Q: What does PBE+D3(BJ) give for ordered ZnS0.5Se0.5 [Pmn21] (+1.6% biaxial strain in the (010) plane)?
A: The E_strain is 3.981 meV per atom and the mean in-plane stress (negative in compression) is 1.891 GPa.

Task: estimate the SevenNet-0 (machine-learned potential) result for Ti2NbHfO8 [P422] (-1.6% biaxial strain in the (100) plane) (remark: doubtful: the cells may differ in a second way, such as a distortion that only some of them made, so their differences needn't come from the stated change).
Answer: E_strain 0.727 meV per atom and mean in-plane stress (negative in compression) -4.072 GPa

Task: estimate the MACE-MPA-0+D3(BJ) (machine-learned potential) result for NaBiZr2O6 [R3] (+2% biaxial strain in the (10-10) plane).
Answer: E_strain 6.779 meV per atom and mean in-plane stress (negative in compression) 3.823 GPa

Q: What does bond-order (force field) give for ordered Cd0.5Zn0.5Te [P3m1] (-1.5% biaxial strain in the (0001) plane)?
A: The E_strain is 2.558 meV per atom and the mean in-plane stress (negative in compression) is -1.004 GPa.